Task: estimate the DFT (PBE) result for the (010) surface of orthorhombic Na₂CuO₂ (sodium copper oxide) [Immm] (d_slab = 6.8 Å).
Answer: γ_surf 0.61 J m⁻²

Q: What does DFT (PBEsol) give for the gamma-LiAlO₂ (001) surface (d_slab = 9.4 Å)?
A: The electron affinity (EA) is 2.53 eV.